Simulation summary

According to DFT-HSE06, an interstitial Ni atom adjacent to substitutional Al in diamond cubic silicon (Fd3̄m, cubic) (charge 0, spin 1/2, about Cs symmetry, nucleus: Si with 4 Si at 2.36 Å, 5.88 Å from the atom with the most spin, mean of 2 alike) has a spin-up minus spin-down electron count in the atom's Voronoi cell of 0.015 electrons, a s contribution to the site's PAW-sphere spin magnetisation of 0.001 electrons, a p-projected spin magnetization within the atom's PAW sphere of 0.006 electrons and an atomic d spin population ρ_d (PAW sphere) of 0.001 electrons.
At the r²SCAN on HSE06 geometries level, Mn on the Si site in 4H-silicon carbide (4H polytype, charge -1, spin 2, on the quasi-cubic site of Si, about Cs symmetry, nucleus: C with 3 Si at 1.83 to 1.87 Å and 1 Mn at 2.01 Å, 2.01 Å from the atom with the most spin) shows a spin-up minus spin-down electron count in the atom's Voronoi cell of -0.005 electrons.